Computed values

* Ir(acac)(CO)2 adsorbed on Ir(111) precovered with 11.2 Al per nm², 1.61 nm² cell, acac: acetylacetonate: rev-vdW-DF2 (remark: the surface itself rearranges; a bond is so stretched that an adsorbate may be little more than its pieces; the layer rearranges into a higher form than its reference, and a lower one may exist; it may split as it lands; the search may have missed a lower arrangement of the layer) adsorbate net charge from Bader charge analysis -4.17 e, Δφ on adsorption -0.15 eV, upper end of the adsorbate's harmonic vibrational spectrum 3037 1/cm
* SiI2N(CH3)2 adsorbed on Si-terminated TaSi2(10-12): rev-vdW-DF2 adsorbate net charge from Bader charge analysis -0.57 e, ΔΦ upon adsorption (1 adsorbate per 1.53 nm²) -0.26 eV, upper end of the adsorbate's harmonic vibrational spectrum 3051 1/cm
* CF3 adsorbed on Rh(111) precovered with 4.0 N per nm², 1.01 nm² cell: rev-vdW-DF2 adsorbate net charge from Bader charge analysis -0.29 e, Δφ on adsorption 0.34 eV, upper end of the adsorbate's harmonic vibrational spectrum 988 1/cm
* atomic Cl adsorbed on Al/Sc-terminated Al3Sc(111) precovered with 13.8 Al per nm², 1.16 nm² cell: rev-vdW-DF2 adsorbate net charge from Bader charge analysis -0.83 e, Δφ on adsorption 0.33 eV, upper end of the adsorbate's harmonic vibrational spectrum 266 1/cm
* adsorbed SiI on Ni/Si-terminated NiSi(111): rev-vdW-DF2 adsorbate net charge from Bader charge analysis -0.08 e, ΔΦ upon adsorption (1 adsorbate per 1.16 nm²) 0.15 eV, upper end of the adsorbate's harmonic vibrational spectrum 362 1/cm
* N-(trimethylsilyl)dimethylamine on clean Ru(0001), molecular adsorption, coverage 0.99 nm⁻²: r2SCAN+rVV10 Q_Bader(adsorbate), net 0.03 e, ΔΦ -1.62 eV
* AsCl3 adsorbed on the hydroxylated α-Al2O3 (0001) surface (15.3 bridging OH nm⁻²), molecular adsorption, coverage 0.73 nm⁻²: r2SCAN+rVV10 Q_Bader(adsorbate), net -0.04 e, change in vacuum level on adsorption 0.93 eV
* CH4 on pristine cubic (bixbyite) In2O3(111), molecular adsorption, coverage 0.56 nm⁻²: r2SCAN+rVV10 Q_Bader(adsorbate), net 0.00 e, change in vacuum level on adsorption -0.11 eV
* surface-bound SiClI on silicon-terminated tetragonal MoSi2(112): rev-vdW-DF2 adsorbate net charge from Bader charge analysis -0.13 e, ΔΦ upon adsorption (1 adsorbate per 1.24 nm²) 0.29 eV, upper end of the adsorbate's harmonic vibrational spectrum 497 1/cm
* SiH3 adsorbed on the fluorinated m-HfO2(-111) surface with a surface F density of 18.3 nm⁻², molecular adsorption, coverage 0.76 nm⁻²: r2SCAN+rVV10 (remark: the surface is metastable, as it has a lower form; a bond of the surface opens) Q_Bader(adsorbate), net 0.92 e, change in vacuum level on adsorption -0.69 eV, absolute Hirshfeld spin moment of the adsorbate 0.00 μB
* SiOH adsorbed on Mo(110): rev-vdW-DF2 adsorbate net charge from Bader charge analysis -0.26 e, ΔΦ upon adsorption (1 adsorbate per 1.12 nm²) -0.07 eV, upper end of the adsorbate's harmonic vibrational spectrum 3701 1/cm
* trimethylindium (TMI) on pristine GaAs(110), molecular adsorption, coverage 0.74 nm⁻²: r2SCAN+rVV10 (remark: partly dissociated, with a bond stretched by over 18%; at best metastable, as a reacted form is lower in r2SCAN+rVV10) Q_Bader(adsorbate), net 0.04 e, change in vacuum level on adsorption -0.58 eV
* AlMe3 adsorbed on bare hexagonal La2O3(0001), molecular adsorption, coverage 0.83 nm⁻²: r2SCAN+rVV10 Q_Bader(adsorbate), net 0.02 e, change in vacuum level on adsorption 0.43 eV
* Hf(OEt)4 adsorbed on bare Cu2O(111), coverage 0.81 per nm², intact: r2SCAN+rVV10 Q_Bader(adsorbate), net 0.05 e, change in vacuum level on adsorption -0.71 eV
* CH3CHC adsorbed on Ni-terminated δ-Ni2Si(100) (axes b < a < c): rev-vdW-DF2 adsorbate net charge from Bader charge analysis -0.92 e, ΔΦ upon adsorption (1 adsorbate per 1.05 nm²) -0.42 eV, upper end of the adsorbate's harmonic vibrational spectrum 3019 1/cm
* RuH(PF3)3 adsorbed on Ru/Si-terminated CsCl-type RuSi(110): rev-vdW-DF2 adsorbate net charge from Bader charge analysis -0.41 e, ΔΦ upon adsorption (1 adsorbate per 1.7 nm²) 0.16 eV, upper end of the adsorbate's harmonic vibrational spectrum 1310 1/cm